Simulation summary

## AlSiTe<sub>3</sub> [P-31m], temperature: 300
Boltzmann equation in PET-OMAD, on a structure that the potential relaxed and DFT didn't results
average lattice thermal conductivity at 300 K from the Boltzmann transport equation with a machine-learned potential: 3.74 W m⁻¹ K⁻¹
largest principal value of the lattice thermal conductivity tensor at 300 K (machine learning interatomic potential, phonon BTE): 5.30 W m⁻¹ K⁻¹
lattice thermal conductivity along the least conductive direction at 300 K (BTE, machine-learned potential): 0.618 W m⁻¹ K⁻¹
κ<sub>ph</sub> anisotropy ratio (max/min, 300 K, MLFF + BTE): 8.59
average lattice thermal conductivity without isotope scattering at 300 K from the Boltzmann transport equation with a machine-learned interatomic potential: 3.84 W m⁻¹ K⁻¹
average fractional linewidth Γ/ω at T = 300 K from the phonon BTE with an ML potential: 1.99 %

## Sn<sub>5</sub>Te<sub>6</sub> [C2/m], temperature: 300
Boltzmann equation in PET-MAD, on a structure that the potential relaxed and DFT didn't results
remark: without scattering by electrons; metallic, and in good metals electrons carry most of the heat; the lattice part leaves out scattering by electrons, so may be too high
average lattice thermal conductivity at 300 K from the Boltzmann transport equation with a machine-learned potential: 1.21 W m⁻¹ K⁻¹
largest principal value of the lattice thermal conductivity tensor at 300 K (machine learning interatomic potential, phonon BTE): 1.56 W m⁻¹ K⁻¹
lattice thermal conductivity along the least conductive direction at 300 K (BTE, machine-learned potential): 0.98 W m⁻¹ K⁻¹
κ<sub>ph</sub> anisotropy ratio (max/min, 300 K, MLFF + BTE): 1.59
average lattice thermal conductivity without isotope scattering at 300 K from the Boltzmann transport equation with a machine-learned interatomic potential: 1.21 W m⁻¹ K⁻¹
MLIP lattice thermal conductivity in the a direction at 300 K from the phonon BTE: 1.29 W m⁻¹ K⁻¹